Computed values

r2SCAN meta-GGA predicts that BaPtPuO6 (space group P-31c) has a sizes of spin moments (with spin-orbit coupling, Pu) of 1.96 μB and a net spin moment (with spin-orbit coupling) of 1.90 μB per formula unit.
r²SCAN+rVV10 predicts that orthorhombic NbTe$_5$ (space group Cmcm, No. 63) has a sizes of spin moments (with spin-orbit coupling, Nb) of 0.36 μB.